DFT results

Formula & Case & Functional & Remark & Result \\
\hline
elementary step *SiBr₃I → *SiBr₃ + *I on tetragonal-phase MoSi₂(110) with mixed Mo/Si termination & - & RPBE//rev-vdW-DF2 & not checked against measurements & reaction energy with each species adsorbed separately -0.61 eV \\
reaction CH₃NH₂* → CH₃* + NH₂* on Al/Cu-terminated η2-CuAl(001) (axes b < c < a) & - & RPBE//rev-vdW-DF2 & not checked against measurements & reaction energy with each species adsorbed separately -0.95 eV \\
surface reaction SiHCl_ads → SiH_ads + Cl_ads on single-crystal Rh(100) & - & r2SCAN+rVV10//rev-vdW-DF2 & not checked against measurements & reaction energy with each species adsorbed separately -1.45 eV \\
amorphous SiOₓ with x = 1.75 (modelled as Si40O70) & reaction Si-Si + HCl → Si-Cl + H-Si of one molecule with one Si-Si bond, at one 2.35 Å bond picked for a low transition state, with the attacked Si bonded to 3 O and 1 Si, and the leaving Si to 3 O and 1 Si at angles of 102°, 103° and 132° to the bond & r2SCAN+rVV10 & this method missed its lab check on reaction energies; the glass is a bond-switching model & ΔEr with respect to the isolated gas molecule and the empty glass host (exothermic if < 0) 0.14 eV \\
the reaction cyclo[CH(SiI2)CHCHCHCH]* → cyclo[CH(SiI)CHCHCHCH]* + I* on Ni/Si-terminated NiSi(010) (axes b < a < c) & - & r2SCAN+rVV10//rev-vdW-DF2 & not checked against measurements; a bond is so stretched that an adsorbate may be little more than its pieces & reaction energy with each species adsorbed separately -0.37 eV \\
InGaZnO₄ with an amorphous structure & reaction Zn-O + HBr → Zn-Br + H-O of one molecule with one Zn-O bond, mean of representative bonds, n = 3 & r2SCAN+rVV10 & this method missed its lab check on reaction energies; a learned potential made the glass; the search is unsure in glasses with a metal; at some sites the attacked bond doesn't fully break; at some sites it includes a lasting rearrangement of the glass & ΔEr with respect to the isolated gas molecule and the empty glass host (exothermic if < 0) 1.00 eV \\
the reaction HfH(NH2)F* → HfH(NH2)* + F* on Hf/N-terminated HfN(100) & - & r2SCAN+rVV10//rev-vdW-DF2 & this method puts whole depositions too far uphill & reaction energy with each species adsorbed separately 0.31 eV \\
reaction Zr(CH3)Cp2* → Zr(CH3)(Cp)* + (Cp)* on Al-terminated D023-ZrAl3(110) & - & r2SCAN+rVV10//rev-vdW-DF2 & this method puts whole depositions too far uphill & reaction energy with each species adsorbed separately -0.44 eV \\
the reaction H2O* → OH* + H* on Ru(0001) precovered with 1.9 chd per nm² & 1.59 nm² cell, chd: 1,3-cyclohexadiene & r2SCAN+rVV10//rev-vdW-DF2 & not checked against measurements & reaction energy with each species adsorbed separately -0.66 eV \\
*Al(CH₃)₂ClI + *Cu → *Al(CH₃)ClI + *Cu(CH₃) on CuAl₂(101) (θ phase, Al/Cu-terminated) & - & optB88-vdW//rev-vdW-DF2 & this method puts whole depositions too far uphill & reaction energy with each species adsorbed separately -0.01 eV \\
surface decomposition of SiFI* to SiI* + F* on the Si termination of Mo₅Si₃(110) & - & rev-vdW-DF2 & not checked against measurements & reaction energy with each species adsorbed separately 0.32 eV \\
CO dissociation (CO* → C* + O*) on Mo(110) with atomic fluorine preadsorbed at 10.7 nm⁻² & simulation cell of 1.12 nm² in the surface plane & optB88-vdW//rev-vdW-DF2 & not checked against measurements; the layer rearranges into a higher form than its reference, and a lower one may exist; the layer has a lower arrangement that the search missed & reaction energy with each species adsorbed separately -1.68 eV \\